- mixed H/F-terminated Si(111) obtained by exchanging 7.8 H per nm² for F on the fully H-capped top Si atoms, one impact of a neutral 25 eV Ar atom, normal incidence aimed 1.72 Å from F and 1.72 Å from Si, the first 1.6 Å above the top and the second at the top, slab at 0 K, at F$_{max}$ on the projectile: r2SCAN+rVV10 on r2SCAN geometries (remark: not checked against measurements; one trajectory, not a mean) E$_{pot}$ − E$_{pot}$(slab at rest, projectile at ∞) 13.86 eV
- NH$_{2}$/NH-bearing β-Si$_{3}$N$_{4}$(0001) (6.0 and 6.0 per nm² respectively) after 4.0 exchanges per nm² of NH$_{2}$ for F, one impact of a neutral 25 eV Ar atom, perpendicular impact, aimed 1.43 Å laterally from a F atom 0.2 Å beneath the top and 1.64 Å from a H atom 0.8 Å beneath the top, 0 K slab, at the instant of greatest force on the projectile: RPBE on r2SCAN geometries (remark: not checked against measurements; one trajectory, not a mean) E$_{pot}$ − E$_{pot}$(slab at rest, projectile at ∞) 12.11 eV
- OCH$_{3}$-functionalized α-cristobalite SiO$_{2}$(101) at 4.9 nm⁻², one impact of a neutral 50 eV Ar atom, incident along the normal, on a line that passes 2.00 Å from H 1.9 Å above the top and 1.51 Å from H 0.6 Å above the top, slab at 0 K, at the moment of the greatest force on the projectile: RPBE on r2SCAN geometries (remark: not checked against measurements; one trajectory, not a mean) E$_{pot}$ − E$_{pot}$(slab at rest, projectile at ∞) 28.02 eV
- Mo(110), with half a layer of O in threefold hollows (2×1), one impact of a neutral 25 eV Kr atom, incident along the normal, on a line that passes 0.97 Å from Mo 0.1 Å below the top and 1.70 Å from Mo at the top, slab at 0 K, at the moment of the greatest force on the projectile: PBEsol on r2SCAN geometries (remark: not checked against measurements; one trajectory, not a mean) E$_{pot}$ − E$_{pot}$(slab at rest, projectile at ∞) 11.45 eV
- fluorinated monoclinic HfO2(-111), with 18.3 F per nm², one impact of a neutral 25 eV Kr atom, incident along the normal, on a line that passes 1.14 Å from F 1.0 Å above the top and 1.30 Å from Hf 0.5 Å below the top, slab at 0 K, at the moment of the greatest force on the projectile: r2SCAN+rVV10 on r2SCAN geometries (remark: not checked against measurements; one trajectory, not a mean) E$_{pot}$ − E$_{pot}$(slab at rest, projectile at ∞) 11.52 eV
- restructured form of amorphous Al$_{2}$O$_{3}$ with F, one impact of a neutral 25 eV Ar atom, normal incidence, aimed 0.1 Å from the highest Al atom, on a line passing 0.84 Å from an F 1.3 Å above the top and 0.10 Å from an Al at the top, slab at 0 K, at the moment of greatest force on the projectile: RPBE on r2SCAN geometries (remark: not checked against measurements; one trajectory, not a mean; a learned potential made the glass) E$_{pot}$ − E$_{pot}$(slab at rest, projectile at ∞) 7.00 eV
- bare GaN(10-10), one impact of a neutral 15 eV Ar atom, incident along the normal, aimed at a point 0.1 Å from the middle of the widest gap between the top atoms, on a line that passes 1.64 Å from N at the top and 1.73 Å from Ga 0.3 Å below the top, slab at 0 K, at the moment of the greatest force on the projectile: RPBE on r2SCAN geometries (remark: not checked against measurements; one trajectory, not a mean) E$_{pot}$ − E$_{pot}$(slab at rest, projectile at ∞) 10.91 eV
- bare (100) face of W, one impact of a neutral 8 eV He atom, 0° incidence along the surface normal, b = 1.29 Å and b = 1.64 Å for two top-layer W atoms, T$_{s}$ = 0 K, when the projectile feels the largest force: r2SCAN meta-GGA (remark: not checked against measurements; one trajectory, not a mean) E$_{pot}$ − E$_{pot}$(slab at rest, projectile at ∞) 3.91 eV